r2SCAN meta-GGA run on Co3AgCu2 [P3m1], (11-20) surface plane, t_film = 6.4 Å finished: γ_surf = 1.7 J m⁻²